DFT results

the gas-phase reaction GeFCl3 → GeCl3 + F was studied in a collision-limit estimate on PBE0-D3(BJ) (remark: not checked against measurements), where its log10 of the upper limit to the high-pressure-limit rate constant (s⁻¹) at 200 °C equals -35.3, its log10 of the upper limit to the high-pressure-limit rate constant (s⁻¹) at 300 °C equals -26.1 and its log10 of the upper limit to the high-pressure-limit rate constant (s⁻¹) at 400 °C equals -19.6.

the gas-phase reaction P(iPr)Cl2 → PCl2 + iPr was studied in a collision-limit estimate on PBE0-D3(BJ) (remark: not checked against measurements), where its log10 of the upper limit to the high-pressure-limit rate constant (s⁻¹) at 200 °C equals -9.2, its log10 of the upper limit to the high-pressure-limit rate constant (s⁻¹) at 300 °C equals -4.1 and its log10 of the upper limit to the high-pressure-limit rate constant (s⁻¹) at 400 °C equals -0.6.